First-principles data

monoclinic TiCl4 (titanium tetrachloride) (space group P2/c, No. 13)
functional: HSE06
calculated bandgap energy: 3.6 eV